DFT results

We ran HSE06 + SOC on holes in WSrON2 (space group P1) and found that its Seebeck coefficient at 300 K (doping 1e+18 per cm³) is 590 μV/K, its Seebeck coefficient at 300 K (doping 1e+19 per cm³) is 393 μV/K, its Seebeck coefficient at 300 K (doping 1e+20 per cm³) is 205 μV/K and its Seebeck coefficient at 300 K (doping 1e+21 per cm³) is 50 μV/K.
We ran r²SCAN + SOC on holes in phenacite-type Zn2GeO4 (remark: The holes are so heavy that they may hop rather than move in bands, which the calculation assumes) and found that its Seebeck coefficient at 300 K (doping 1e+18 per cm³) is 765 μV/K, its Seebeck coefficient at 300 K (doping 1e+19 per cm³) is 567 μV/K, its Seebeck coefficient at 300 K (doping 1e+20 per cm³) is 369 μV/K and its Seebeck coefficient at 300 K (doping 1e+21 per cm³) is 176 μV/K.
When electrons in InSbSe3 (space group Cmc21) is calculated with r²SCAN + SOC (remark: The undoped crystal's own electrons and holes change the coefficient by 10 μV/K or more up to 10¹⁸ per cm³ at 600 K and up to 10¹⁹ at 900 K, and the second set's often at heavier doping and lower temperature too. Those values hang on the gap, and on giving electrons and holes the same relaxation time. r2SCAN usually makes a gap too narrow. HSE06 gives these bands a gap of 0.58 eV), the Seebeck coefficient at 300 K (doping 1e+18 per cm³) is -341 μV/K, the Seebeck coefficient at 300 K (doping 1e+19 per cm³) is -169 μV/K, the Seebeck coefficient at 300 K (doping 1e+20 per cm³) is -65 μV/K and the Seebeck coefficient at 300 K (doping 1e+21 per cm³) is -42 μV/K.
When electrons in cubic NaClO3 is calculated with r²SCAN + SOC (remark: The electrons are so heavy that they may hop rather than move in bands, which the calculation assumes), the Seebeck coefficient at 300 K (doping 1e+18 per cm³) is -812 μV/K, the Seebeck coefficient at 300 K (doping 1e+19 per cm³) is -613 μV/K, the Seebeck coefficient at 300 K (doping 1e+20 per cm³) is -415 μV/K and the Seebeck coefficient at 300 K (doping 1e+21 per cm³) is -215 μV/K.
We ran r²SCAN + SOC on holes in hexagonal Na3Sb (space group P63/mmc) (remark: The undoped crystal's own electrons and holes change the coefficient by 10 μV/K or more up to 10¹⁸ per cm³ at 900 K, and the second set's often at heavier doping and lower temperature too. Those values hang on the gap, and on giving electrons and holes the same relaxation time. r2SCAN usually makes a gap too narrow. HSE06 gives these bands a gap of 0.85 eV) and found that its Seebeck coefficient at 300 K (doping 1e+18 per cm³) is 473 μV/K, its Seebeck coefficient at 300 K (doping 1e+19 per cm³) is 282 μV/K, its Seebeck coefficient at 300 K (doping 1e+20 per cm³) is 138 μV/K and its Seebeck coefficient at 300 K (doping 1e+21 per cm³) is 62 μV/K.
We ran HSE06 + SOC on electrons in TeSe2 (space group R-3m) and found that its Seebeck coefficient at 300 K (doping 1e+18 per cm³) is -278 μV/K, its Seebeck coefficient at 300 K (doping 1e+19 per cm³) is -113 μV/K and its Seebeck coefficient at 300 K (doping 1e+20 per cm³) is -38 μV/K.
When electrons in Al8C3N4 (space group R-3m) is calculated with HSE06 + SOC, the Seebeck coefficient at 300 K (doping 1e+18 per cm³) is -4 μV/K, the Seebeck coefficient at 300 K (doping 1e+19 per cm³) is -4 μV/K, the Seebeck coefficient at 300 K (doping 1e+20 per cm³) is -4 μV/K and the Seebeck coefficient at 300 K (doping 1e+21 per cm³) is -11 μV/K.
When electrons in lanthanum gallium chloride (La3Ga4Cl) (space group I4/mcm) is calculated with r²SCAN + SOC (remark: The undoped crystal's own electrons and holes change the coefficient by 10 μV/K or more up to 10²¹ per cm³ at 300 K, up to 10²¹ at 600 K and up to 10²¹ at 900 K, and the second set's often at heavier doping and lower temperature too. Those values, of which some even have their sign reversed, hang on the overlap, and on giving electrons and holes the same relaxation time. r2SCAN can close a real gap. HSE06 gives these bands no gap), the Seebeck coefficient at 300 K (doping 1e+18 per cm³) is -4 μV/K, the Seebeck coefficient at 300 K (doping 1e+19 per cm³) is -4 μV/K, the Seebeck coefficient at 300 K (doping 1e+20 per cm³) is -3 μV/K and the Seebeck coefficient at 300 K (doping 1e+21 per cm³) is 0 μV/K.